DFT results

formula, symmetry, functional, magnetic moment [μB per atom]
Mg2SiO4, Fd-3m, r2SCAN+rVV10, 0.00
CsInO2, Pna21, r²SCAN, 0.00